| compound | symmetry | case | theory | remark | result |
|---|---|---|---|---|---|
| zinc-blende SiGe | F-43m | Ga on Si's site next to a vacancy of Si, an ordered alloy, net spin 1 μB at charge -2 and 0 μB at charge -3 | HISS | the same atoms are lower as another defect; the pair isn't bound at some charges; this method missed its lab check | transition level above valence band (-2/-3) 1.27 eV; transition level below conduction band (-2/-3) 0.08 eV |
| the gas-phase reaction Al(dmp)3 → Al(dmp)2 + dmp | - | dmp: 3-dimethylaminopropyl | a collision-limit estimate on ωB97M-V//PBE0-D3(BJ) | not checked against measurements | log10 of an upper bound on the high-pressure rate constant in s⁻¹ (200 °C) -17.5; log10 of an upper bound on the high-pressure rate constant in s⁻¹ (300 °C) -10.6; log10 of an upper bound on the high-pressure rate constant in s⁻¹ (400 °C) -5.7 |
| anatase (TiO2) | - | Cu interstitial (Cu_i), in the lowest form on its migration path | r2SCAN | the supercell may bias an open shell's anisotropy; not checked against measurements | lowest principal value of the elastic dipole (positive if it expands the crystal) (charge +2, Fermi level at the valence band top) 7.4 eV; middle principal value of the elastic dipole (positive if it expands the crystal) (charge +2, Fermi level at the valence band top) 12.3 eV; highest principal value of the elastic dipole (positive if it expands the crystal) (charge +2, Fermi level at the valence band top) 12.3 eV |
| surface-fluorinated (-111)-oriented monoclinic HfO2 (fluorine areal density 18.3 nm⁻²) | - | surface Hf atom (bonded to 4 F and 4 O; 2.2 Å below the adsorbate-free surface's top heavy atom) beside intact adsorbed hexafluoroacetylacetone (enol), coverage 0.76 per nm² | r2SCAN ΔSCF on r2SCAN+rVV10 geometries | its lab check passed, but had no case like this; the surface is metastable, as it has a lower form; a bond of the surface opens; less sure for a transition metal in a compound | core-level Hf 4f7/2 binding-energy shift (relative to the substrate's own line) 1.11 eV; initial-state part of the Hf 4f7/2 shift (relative to the substrate's own line) 0.81 eV; final-state (screening) part of the Hf 4f7/2 shift (relative to the substrate's own line) 0.30 eV |
| MoSi2 (molybdenum silicide) | No. 139 | random distribution of molybdenum vacancies, 12.2 per 100 lattice sites, or 37% of the Mo sites | PBEsol | many defects may have changed form on relaxing | root-mean-square displacement of the atoms from their lattice sites 0.29 Å; largest principal strain against the perfect crystal at equal volume (in any cell, uncertain by up to 2 points) 2.9 % |
| amorphous In-Ga-Zn-O (In:Ga:Zn = 1:1:4) | - | In atom (bonded to 5 O; 2.83 Å from the defect) at interstitial H (charge -1; as H on metal; nearest metals Zn at 1.7 Å, Zn at 1.7 Å, In at 2.8 Å, Ga at 3.0 Å and Zn at 3.4 Å) | r2SCAN | not checked against measurements; a learned potential made the glass; usually not the lowest form at this charge; without the cell's charged background, about 0.2 eV higher per unit of positive charge; with the core hole its sign may differ | initial-state In 1s binding-energy shift (relative to its element's mean in the defect-free film) -0.06 eV; initial-state In 1s binding-energy shift (relative to the same atom without the defect) -0.06 eV |
| C2H4 adsorbate on Ru/Si-terminated RuSi(110) in the CsCl structure | - | - | RPBE//rev-vdW-DF2 | the same calculation in rev-vdW-DF2 missed its lab check | adsorption energy (negative if bound) -0.29 eV; formation energy (against CH4(g) and H2(g)) 2.14 eV |
| loss of one H atom from adsorbed SiHBr2 to the surface, forming SiBr2* and H*, on Si-terminated NbSi2(10-12) | - | - | harmonic transition-state theory on optB88-vdW//rev-vdW-DF2 | the same calculation in rev-vdW-DF2 missed its lab check on barriers | log10 of the forward rate constant in s⁻¹ (200 °C) 10.9; log10 of the forward rate constant in s⁻¹ (300 °C) 11.3; log10 of the forward rate constant in s⁻¹ (400 °C) 11.6; log10 of the backward rate constant in s⁻¹ (300 °C, per site at unit coverages) 8.9 |
| antiparallel bilayer SnS2 sliding from AbC AcB to AbC BaC stacking | - | at -4% biaxial strain, sites lettered from the bottom, anions in capitals | LDA | the same calculation in r2SCAN+rVV10 missed its lab check | width of a shear domain wall (Frenkel-Kontorova model) 3.85 nm |
| an adlayer of (CH3)3CN on Si-terminated Mo3Si(110) | - | 1.35 nm² cell | rev-vdW-DF2 | - | work function (0.7 per nm²) 4.28 eV; mean Bader charge per adsorbate (0.7 per nm²) -1.17 e; work function (1.5 per nm²) 3.97 eV; mean Bader charge per adsorbate (1.5 per nm²) -1.19 e; work function (2.2 per nm²) 3.73 eV; mean Bader charge per adsorbate (2.2 per nm²) -1.19 e |
| the gas-phase dissociative electron attachment e⁻ + TeH(iPr) → TeH + iPr⁻ | - | - | B2GP-PLYP-D3(BJ)//ωB97X-D3(BJ) | not checked against measurements | thermochemical threshold energy at 0 K 2.37 eV |
| gas-phase dissociation BCl3(py)⁺ → BCl2(py)⁺ + Cl | - | py: pyridine | ωB97M-V//ωB97X-D3(BJ) | not checked against measurements | dissociation energy at 0 K 0.31 eV |